* Al₂CTe (I4̄2d, tetragonal): DFT (r2SCAN) formation energy -0.26 eV/atom